Calculated properties

## CsNaPH (P3m1), (11-20) surface, 10.2 Å film
DFT-PBEsol results
surface energy: 0.34 J/m²

## MgCdZnTe3(010) surface (Imm2), film 6.7 angstroms in thickness
HISS results
ionization energy: 6.08 eV

## ordered Hg0.5Zn0.5Se (I-42d), point defect In_Hg, on 1 of 10 sublattice sites
DFT-r2SCAN results
lattice constant a: 5.959 Å
lattice constant c: 11.76 Å
mean distance from the doped site to its 4 nearest neighbours: 2.638 Å
change in volume per atom: 0.966 %

## Y2Sc2Ge2N(100) surface (I4/mmm), film 10.6 angstroms in thickness
r2SCAN+SOC results
work function: 3.39 eV